Calculated properties

Formula & Space group & Case & Method & Remark & Principal ⁸⁹Y hyperfine value (smallest in size) [MHz] & Principal ⁸⁹Y hyperfine value (middle in size) [MHz] & Principal ⁸⁹Y hyperfine value (largest in size) [MHz] \\
\hline
cubic Y2O3 & Ia-3 & N on O's site next to a vacancy of O, charge 0, spin 1/2, about C1 symmetry, nucleus: Y with 4 O at 2.20 to 2.34 Å and 1 N at 2.25 Å, 4.25 Å from the atom with the most spin & HSE06 & hardly checked against measurements for such a metal; the orbital term is left out, and may be large; the isotropic part lacks core polarization & -32.3 & -32.8 & -42.7 \\